DFT results

compound  space group  functional  volume per atom [Å^3/atom]
VFe2S4  Pm  PET-OMat-S (machine-learned potential)  16.1